Calculated properties

| Crystal | Space group | Method | Softest optical mode frequency at q = 0 (negative if unstable) [cm^-1] |
|---|---|---|---|
| molybdenum diphosphide | C2/m, monoclinic | MACE-MPA-0 (machine-learned potential) | 143.3 |